DFT results

RPBE + defect scattering theory gives N at a vacancy of Cu near Cu on Al's site in monoclinic intermetallic CuAl (C2/m) (replacing one 4i Al atom whose nearest neighbor is Cu at 2.50 Å, cell with β = 125°) (remark: not checked against measurements) a Tr(Δρ0)/(3c) (c → 0) of 24.7 μΩ cm per at.%.

r2SCAN + defect scattering theory predicts that H_i–V_Al in cubic Al (Fm-3m) has a residual resistivity per atomic percent in the dilute limit of 2.24 μΩ cm per at.%.

PBEsol + defect scattering theory gives O_i in trigonal intermetallic Cu2Al3 (P-3m1) (with one Cu atom displaced off-site) (remark: not checked against measurements; less reliable, as a host atom has left its site; another form has nearly the same energy) a Tr(Δρ0)/(3c) (c → 0) of 24.4 μΩ cm per at.%.

LAK + defect scattering theory gives N_i–V_Lu in orthorhombic lutetium silicide (LuSi) (Cmcm) (in a hole beside the vacant site) (remark: not checked against measurements; probably only metastable against splitting into two defects) a Tr(Δρ0)/(3c) (c → 0) of 65.3 μΩ cm per at.%.